GGA-PBEsol gives randomly placed Ga atoms on Al sites in aluminum (space group Fm-3m, cubic) (25.0 for every 100 atomic sites of the perfect crystal) (remark: a cell changed shape, which a film might not allow) a typical spacing from one gallium atom to the closest other gallium atom of 2.86 Å, a typical distance d(Ga–Al) to the closest Al atom of 2.82 Å and a typical spacing from one aluminum atom to the closest other aluminum atom of 2.82 Å.